Calculated properties

HSE06 on r²SCAN geometries gives an O atom (bonded to 3 In and 1 Zn; 3.49 Å from the defect) at interstitial H (charge -1; as a hydroxyl; nearest metals In at 2.6 Å, Zn at 2.6 Å, Ga at 2.7 Å, Ga at 2.8 Å and In at 3.0 Å) in a-InGaZnO₄ (remark: such values missed their lab check; a learned potential made the glass; metals trap two of the electrons, and in HSE06 such forms are almost never as stable as charge +1; includes a lasting rearrangement of the glass) an electric quadrupole coupling constant C_Q of the O-17 nucleus of 3.32 MHz.